DFT (r2SCAN) predicts that Pb2BiTaO6 in P4/mmm, no. 123 has a computed energy gap of 0.00 eV.

MS2 predicts that A15 triniobium germanide (-0.5% equibiaxial strain in (111)) has a computed energy gap of 0.00 eV. In experiments on unstrained Nb3Ge (A15, Pm-3n), the band gap is 0 eV (a metal, no gap).

HSEsol gives SrMnSn in P4/nmm, no. 129 a computed energy gap of 0.21 eV.

DFT-LDA predicts that Nb2CSTe in P3m1, no. 156 has a computed energy gap of 0.00 eV.

r2SCAN0 predicts that LiNbO3-type ZnSnO3 in R3c has a computed energy gap of 4.52 eV. In the lab, it shows a band gap of 3.4 eV.

HISS gives an atomically thin sheet of WMoS3Se (uniaxial ΔL/L_0 = -1% along the in-plane direction orthogonal to a shortest lattice vector) a computed energy gap of 2.28 eV.

hybrid DFT (HSE06) predicts that RbLiZnTe2 in I-4m2, no. 119 (lattice fixed to that of KLiZnTe2) has a computed energy gap of 2.60 eV.

hybrid DFT (HSE06) predicts that ilmenite nickel titanium trioxide (-1% strain applied along the [0001] axis) has a computed energy gap of 4.06 eV.